First-principles data

- Si on Ga's site with added H near the interface of amorphous SiO2 on β-Ga2O3(-201), 2.5 Å inside β-phase Ga2O3 from interface #1: r2SCAN (remark: one site in one model; its depth differs with its charge; not checked against measurements) binding energy (positive if bound) relative to interstitial H 5.2 Å into the β-Ga2O3 (Fermi level at the VBM of β-Ga2O3) 0.15 eV, binding energy (positive if bound) relative to interstitial H 5.2 Å into the β-Ga2O3 (Fermi level at mid-gap of β-Ga2O3) 0.15 eV, binding energy (positive if bound) relative to interstitial H 5.2 Å into the β-Ga2O3 (Fermi level at the CBM of β-Ga2O3) 0.15 eV